Simulation summary

compound & symmetry & case & method & remark & highest phonon wavenumber at q = 0 (without LO–TO splitting) [cm^-1] \\
\hline
BaVSbO₆ & P312 & - & r²SCAN & without LO-TO splitting & 698 \\
ZrRu₆Si₄ & P6̄m2 & - & HSE & without LO-TO splitting & 425 \\
TaAu₅ & C2/m & +1.5% (001) biaxial strain & CHGNet 0.3.0 (machine-learned potential) & doubtful: it relaxed to a cell whose proportions differ from the given one's by over 8%; without LO-TO splitting & 121 \\
KInC₂O₆ & R3̄ & under biaxial strain of +1.6% in the (0001) plane, other dimensions fixed & r²SCAN & without LO-TO splitting & 1400 \\
MgSi₂ & R3̄m & - & PET-OMAD-S (machine-learned potential) & without LO-TO splitting & 446 \\
V₃Ni₂ & I4/mmm & uniaxial strain ε = -1% along [001] & r²SCAN & without LO-TO splitting & 323 \\
ZnGa₂GeO₆ & P3̄m1 & - & r2SCAN+D3(BJ) & without LO-TO splitting & 829 \\
CaIrSi₃ & I4mm & - & SevenNet-0 (machine-learned potential) & without LO-TO splitting & 347 \\
Ba4MgTe5 & I4/mmm & - & GGA-PBEsol & without LO-TO splitting & 187 \\
Al2PAs & P3m1 & +2.4% biaxial strain in the (0001) plane, other dimensions held & PET-OMAD-S (machine-learned potential) & without LO-TO splitting & 389 \\
AlSbSe₃ & C2/m & - & rVV10 & without LO-TO splitting & 350 \\
ordered Sn₀.₃₇₅Si₀.₁₂₅Ge₀.₅ & Amm2 & - & r²SCAN & without LO-TO splitting & 343 \\